Simulation summary

- berndtite (tin(IV) sulfide) (space group P-3m1, trigonal): PBE+D3(BJ) directionally averaged hole effective mass (harmonic mean) 0.675 m_0
- WVTi2Si8 (space group C222, orthorhombic), -2% isotropic strain within the (001) plane: PBE average volume per atom 13.3 Å3/atom